Calculated properties

At the r2SCAN+D3(BJ)-ATM level, N_O in pinchite (Hg₅O₄Cl₂) (1 in every 16 substituted) shows a net spin magnetisation per cell of 1 μ_B and a largest local magnetic moment (spin contribution) of 0.748 μ_B.

According to r²SCAN, neutral Fᵢ in CuInAl₄O₈ in F-43m (supercell size: 28 atoms) has a net spin magnetisation per cell of 1 μ_B and a largest local magnetic moment (spin contribution) of 0.568 μ_B.

According to r²SCAN, V substituting for Zn (site 1 of 2) in MgCdZn2Te4 in I-4 (1 in 8) has a net spin magnetisation per cell of 3 μ_B and a largest local magnetic moment (spin contribution) of 2.687 μ_B.

At the HSE level, Cu_Ni in ilmenite NiTiO₃ in R-3 (doped with 25% copper) (remark: not the ground state) shows a net spin magnetisation per cell of 6.989 μ_B and a largest local magnetic moment (spin contribution) of 1.716 μ_B.

At the GGA-PBEsol level, neutral V_F (site 3 of 3) in RbBeF₃ in P2₁2₁2₁ (supercell size: 40 atoms) shows a net spin magnetisation per cell of 1 μ_B and a largest local magnetic moment (spin contribution) of 0.059 μ_B.

According to TASK, neutral N_S in PbC₂N₂S₂ in C2/c (supercell size: 28 atoms) has a net spin magnetisation per cell of 1.001 μ_B and a largest local magnetic moment (spin contribution) of 0.424 μ_B.

According to GGA-PBEsol, Si_P (site 2 of 2) in GaAl₆P₄As₃ in Imm2 (1 in every 8 substituted) (remark: doubtful) has a net spin magnetisation per cell of 0.172 μ_B and a largest local magnetic moment (spin contribution) of 0.029 μ_B.

At the r2SCAN+D4 level, neutral V_Cu (site 1 of 2) in K₂Cu₃Se₄O₁₂ in P-1 (supercell size: 42 atoms) shows a net spin magnetisation per cell of 3 μ_B and a largest local magnetic moment (spin contribution) of 0.723 μ_B.

According to GGA-PBEsol, Re_Nb in ilmenite-type LiNbO₃ (1 in every 8 substituted) has a net spin magnetisation per cell of 2 μ_B and a largest local magnetic moment (spin contribution) of 0.901 μ_B.

At the r2SCAN+rVV10 level, a neutral Se vacancy (site 4 of 5) in Hf2ZrSn2Se10 in P-3m1 (45-atom cell) (remark: doubtful: the moment doesn't fit the electron count, so bands are partly filled on this k-mesh) shows a net spin magnetisation per cell of 1.857 μ_B and a largest local magnetic moment (spin contribution) of 0.343 μ_B.

According to HSE, Al substituting for In in Ni3In in P63/mmc (1 in 6) (remark: doubtful) has a net spin magnetisation per cell of 10.6 μ_B.

According to GGA-PBEsol, Cr_Ge in stannite-type Cu₂ZnGeS₄ (1 in every 5 substituted) has a net spin magnetisation per cell of 2 μ_B and a largest local magnetic moment (spin contribution) of 1.941 μ_B.